PET-OMAD-S (machine-learned potential) gives Sc4Cu3Ru in Im-3m a bulk modulus of 105 GPa.
PBEsol gives W2RuPt in P4/mmm a bulk modulus of 333 GPa.
PET-OMAD-S (machine-learned potential) predicts that V6TaMo in P4/mmm has a bulk modulus of 174 GPa.
PBEsol gives FePtNi in I4mm a bulk modulus of 232 GPa.
HSE06 predicts that CuAg2Sn in I4/mmm has a bulk modulus of 86 GPa.
PET-OMat-S (machine-learned potential) predicts that ordered Ba0.125Sr0.875Sn2 in Pm has a bulk modulus of 23 GPa.
PBEsol gives Ga4SnSb2Se in I-42m a bulk modulus of 49 GPa.
PBEsol gives Nb3Rh in Pm-3n a bulk modulus of 220 GPa.